When PtRuTi (space group Cm) is calculated with r2SCAN, the states at the Fermi level per eV per atom of its element (Ti 3d) is 0.51, the states at the Fermi level per eV per atom of its element (Ru 4d) is 0.73 and the states at the Fermi level per eV per atom of its element (Pt 5d) is 0.22.
When SnHfSb (space group P4/nmm) is calculated with r2SCAN, the states at the Fermi level per eV per atom of its element (Hf 5d) is 0.57, the states at the Fermi level per eV per atom of its element (Sn 5s) is 0.030, the states at the Fermi level per eV per atom of its element (Sn 5p) is 0.20, the states at the Fermi level per eV per atom of its element (Sb 5s) is 0.017 and the states at the Fermi level per eV per atom of its element (Sb 5p) is 0.30.
We ran r2SCAN on ZnAg2Ba (space group R-3m) and found that its states at the Fermi level per eV per atom of its element (Ba 5d) is 0.77, its states at the Fermi level per eV per atom of its element (Ag 4d) is 0.038 and its states at the Fermi level per eV per atom of its element (Zn 3d) is 0.005.
When Al3Ni2Y (space group P6/mmm) is calculated with r2SCAN, the states at the Fermi level per eV per atom of its element (Y 4d) is 0.57, the states at the Fermi level per eV per atom of its element (Ni 3d) is 0.56 and the states at the Fermi level per eV per atom of its element (Al 3p) is 0.32.
We ran r2SCAN on NiNbTi (space group Fddd) and found that its states at the Fermi level per eV per atom of its element (Ti 3d) is 1.11, its states at the Fermi level per eV per atom of its element (Nb 4d) is 0.95 and its states at the Fermi level per eV per atom of its element (Ni 3d) is 0.33.
When Al2GaAg4 (space group P3m1) is calculated with r2SCAN, the states at the Fermi level per eV per atom of its element (Ag 4d) is 0.052, the states at the Fermi level per eV per atom of its element (Ga 4s) is 0.10, the states at the Fermi level per eV per atom of its element (Ga 4p) is 0.35 and the states at the Fermi level per eV per atom of its element (Al 3p) is 0.26.
When Y3Cu (space group Cmcm) is calculated with r2SCAN, the states at the Fermi level per eV per atom of its element (Y 4d) is 0.87 and the states at the Fermi level per eV per atom of its element (Cu 3d) is 0.081.
We ran r2SCAN on Mn3Ni2 (space group P4/mmm) and found that its states at the Fermi level per eV per atom of its element (Mn 3d) is 0.22 and its states at the Fermi level per eV per atom of its element (Ni 3d) is 0.36.
When BiPd15Sc4 (space group P4/mmm) is calculated with r2SCAN, the states at the Fermi level per eV per atom of its element (Sc 3d) is 0.31, the states at the Fermi level per eV per atom of its element (Pd 4d) is 0.35, the states at the Fermi level per eV per atom of its element (Bi 6s) is 0.019 and the states at the Fermi level per eV per atom of its element (Bi 6p) is 0.32.
When Pt2RhRu (space group R3m) is calculated with r2SCAN, the states at the Fermi level per eV per atom of its element (Ru 4d) is 1.27, the states at the Fermi level per eV per atom of its element (Rh 4d) is 1.12 and the states at the Fermi level per eV per atom of its element (Pt 5d) is 0.97.
When TlBa5I5 (space group C2/m) is calculated with r²SCAN+rVV10, the states at the Fermi level per eV per atom of its element (Tl 6s) is 0.002, the states at the Fermi level per eV per atom of its element (Tl 6p) is 0.76, the states at the Fermi level per eV per atom of its element (Ba 5d) is 0.25 and the states at the Fermi level per eV per atom of its element (I 5p) is 0.013.
When Al3CuNi2 (space group P4/mmm) is calculated with r2SCAN, the states at the Fermi level per eV per atom of its element (Ni 3d) is 0.40, the states at the Fermi level per eV per atom of its element (Cu 3d) is 0.053 and the states at the Fermi level per eV per atom of its element (Al 3p) is 0.22.
We ran r2SCAN on Cu2Pt7La3 (space group R-3m) and found that its states at the Fermi level per eV per atom of its element (La 5d) is 0.58, its states at the Fermi level per eV per atom of its element (La 4f) is 0.077, its states at the Fermi level per eV per atom of its element (Pt 5d) is 0.28 and its states at the Fermi level per eV per atom of its element (Cu 3d) is 0.12.
When Pt5Sr2Si4 (space group Fmmm) is calculated with r2SCAN, the states at the Fermi level per eV per atom of its element (Sr 4d) is 0.40, the states at the Fermi level per eV per atom of its element (Pt 5d) is 0.32 and the states at the Fermi level per eV per atom of its element (Si 3p) is 0.44.
We ran r2SCAN on MgPdAuGa (space group F-43m) and found that its states at the Fermi level per eV per atom of its element (Pd 4d) is 0.22, its states at the Fermi level per eV per atom of its element (Au 5d) is 0.080, its states at the Fermi level per eV per atom of its element (Ga 4s) is 0.11 and its states at the Fermi level per eV per atom of its element (Ga 4p) is 0.46.
When Ag2CoY5 (space group Pbam) is calculated with r2SCAN, the states at the Fermi level per eV per atom of its element (Y 4d) is 0.98, the states at the Fermi level per eV per atom of its element (Co 3d) is 0.31 and the states at the Fermi level per eV per atom of its element (Ag 4d) is 0.040.